DFT results

| crystal | symmetry | theory | colour CIELAB (L*) | colour CIELAB (a*) | colour CIELAB (b*) | colour CIELAB (C*) |
|---|---|---|---|---|---|---|
| Ti₆CTe | R-3m | DFT-r2SCAN | 80 | -3 | 2 | 3 |
| Y4Mg | I4/mmm | DFT-r2SCAN | 77 | -2 | -3 | 4 |